Simulation summary

- InSi$_2$ in R$\bar{3}$m: GGA-PBEsol Debye temperature derived from elastic moduli 301.2 K
- Ga$_2$BiSbO$_8$ in Cmmm: SevenNet-0 (machine-learned potential) lowest optical phonon frequency at Γ (imaginary shown as negative) 90.81 cm-1
- CdZnTe$_2$ in Pmm2, biaxially strained by +2% in the (001) plane, cell otherwise fixed: PET-OMat-S (machine-learned potential) lowest optical phonon frequency at Γ (imaginary shown as negative) 29.67 cm-1
- rock-salt BaTe in Fm-3m: GGA-PBEsol cell parameter a 6.951 Å, theoretical density 5.239 g/cc, mean distance to the closest neighbouring atom 3.476 Å, mean Ba–neighbor distance (6 nearest neighbors) 3.476 Å [measured: a = 6.99 Å (rock-salt, 298 K), density 5.13 g/cm³ (298 K)]
- Sr$_2$ZnGa$_3$Al$_4$ in P$\bar{4}$m2: vdW-DF3-opt1 formation energy per atom -0.39 eV atom⁻¹
- Na$_2$GeCl$_4$ in Cmmm: PET-OMat-S (machine-learned potential) formation energy per atom -1.54 eV atom⁻¹
- RbF$_2$ in I4/mmm, under uniaxial strain of +3% in the [100] direction: HSE (remark: without LO-TO splitting) highest optical phonon frequency at Γ 431 cm-1
- RbMgAsBr$_3$Cl$_3$ in P1: r²SCAN (remark: doubtful) directionally averaged hole effective mass (harmonic mean) 5.769 mₑ
- BaCuGe in P$\bar{6}$m2: r2SCAN+SOC mean atomic volume 26.0 Å³ per atom
- ScSb3Se4TeS in Pm: r2SCAN+D3(BJ)-ATM directionally averaged hole effective mass (harmonic mean) 0.297 mₑ, mixing enthalpy with respect to Pm ScSb$_3$Se$_4$Te$_2$ and Pm ScSb$_3$Se$_4$S$_2$ 23.35 meV per atom
- CaAg2In in Fm-3m, on the lattice of YAg2In: r²SCAN mean distance to the closest neighbouring atom 3.011 Å, mean distance between the calcium site and the 8 closest atoms 3.011 Å
- Ag$_2$ZnSiS$_3$Se in Cm: DFT-LDA formation energy per atom -0.48 eV atom⁻¹
- TaNb$_2$AsSb$_2$ in Imm2: HSE formation energy per atom -0.38 eV atom⁻¹
- BaSr2Zn3O6 in C2: HISS directionally averaged hole effective mass (harmonic mean) 1.934 mₑ, VRH shear modulus G 37.38 GPa, Hill Young's modulus E$_H$ 100.0 GPa, maximum zone-centre vibrational frequency of the computational cell 667.9 cm-1, mixing enthalpy with respect to P3121 BaZnO$_2$ and P3121 SrZnO$_2$ 1.685 meV per atom, Poisson's ratio from the Hill-averaged bulk and shear moduli 0.338
- PdPtAgIn in I4/mmm: r²SCAN mean atomic volume 16.8 Å³ per atom
- VBiO$_5$ in C2/c: vdW-DF formation energy per atom -1.60 eV atom⁻¹